First-principles data

Au adatom on freestanding monolayer 1T-ZrSe2 by HSE (remark: not checked against measurements) => binding energy of the free neutral atom to the sheet (positive if bound) 1.27 eV